Compound; Symmetry; Method; Bulk modulus [GPa]
CoCuAl5; Cm; DFT (PBEsol); 105
HfAuAg2 intermetallic; I4/mmm; PET-OMat-S (machine-learned potential); 127